Simulation summary

LiFe3Pd4Al8 (space group Pm-3m), double counting: fixed, bands: pbesol, kelvin: 600; PBEsol+DMFT at 600 K with a fixed double counting, paramagnetic; energy gap from paramagnetic DMFT 0.0 eV; ratio of the DMFT effective mass to the band mass 2.59; Sommerfeld parameter γ per f.u. in dynamical mean-field theory (DMFT) 66.2 mJ/(mol K²); largest long-lived local moment along one axis in paramagnetic DMFT 1.01 μB; max. local √⟨m_z²⟩ (DMFT) 1.84 μB
BaCo2Ge2 (space group I4/mmm), double counting: fixed, kelvin: 600; r2SCAN+DMFT at 600 K with a fixed double counting, paramagnetic; energy gap from paramagnetic DMFT 0.0 eV; ratio of the DMFT effective mass to the band mass 1.35
MgTi5Cr6Ge6 (space group Amm2), double counting: fixed, bands: pbesol, kelvin: 600; PBEsol+DMFT at 600 K with a fixed double counting, paramagnetic; energy gap from paramagnetic DMFT 0.0 eV; long-time local moment from DMFT 2.20 μB; equal-time local moment from DMFT 2.9 μB
rhombohedral Mn₈ScTi₃ (space group R3m), double counting: fixed, bands: r2scan, kelvin: 600; r2SCAN+DMFT at 600 K with a fixed double counting, paramagnetic; energy gap from paramagnetic DMFT 0.0 eV; ratio of the DMFT effective mass to the band mass 1.40; Sommerfeld parameter γ per f.u. in dynamical mean-field theory (DMFT) 63.4 mJ/(mol K²); largest long-lived local moment along one axis in paramagnetic DMFT 0.40 μB; max. local √⟨m_z²⟩ (DMFT) 2.00 μB
Sc2Co3Ru (space group R-3m), double counting: fixed, bands: r2scan, kelvin: 600; r2SCAN+DMFT at 600 K with a fixed double counting, paramagnetic; energy gap from paramagnetic DMFT 0.0 eV; ratio of the DMFT effective mass to the band mass 1.44; Sommerfeld parameter γ per f.u. in dynamical mean-field theory (DMFT) 24.7 mJ/(mol K²); largest long-lived local moment along one axis in paramagnetic DMFT 0.29 μB; max. local √⟨m_z²⟩ (DMFT) 1.47 μB
orthorhombic AlFe₄Si₃Y₂ (space group Amm2), double counting: fixed, bands: pbesol, kelvin: 600; PBEsol+DMFT at 600 K with a fixed double counting, paramagnetic; energy gap from paramagnetic DMFT 0.0 eV; ratio of the DMFT effective mass to the band mass 2.92; Sommerfeld parameter γ per f.u. in dynamical mean-field theory (DMFT) 100.0 mJ/(mol K²); largest long-lived local moment along one axis in paramagnetic DMFT 1.39 μB; max. local √⟨m_z²⟩ (DMFT) 2.13 μB
orthorhombic C₂CrY₂ (space group Pnma), double counting: fixed, bands: pbesol, kelvin: 600; PBEsol+DMFT at 600 K with a fixed double counting, paramagnetic; energy gap from paramagnetic DMFT 0.0 eV; ratio of the DMFT effective mass to the band mass 1.32; Sommerfeld parameter γ per f.u. in dynamical mean-field theory (DMFT) 10.9 mJ/(mol K²); largest long-lived local moment along one axis in paramagnetic DMFT 0.41 μB; max. local √⟨m_z²⟩ (DMFT) 1.89 μB
TcMn2B (space group I-4), u: 5.0, double counting: fixed, bands: pbesol, kelvin: 600; PBEsol+DMFT at 600 K with U = 5 eV and a fixed double counting, paramagnetic; energy gap from paramagnetic DMFT 0.0 eV; ratio of the DMFT effective mass to the band mass 1.95; Sommerfeld parameter γ per f.u. in dynamical mean-field theory (DMFT) 20.4 mJ/(mol K²); largest long-lived local moment along one axis in paramagnetic DMFT 1.03 μB; max. local √⟨m_z²⟩ (DMFT) 2.29 μB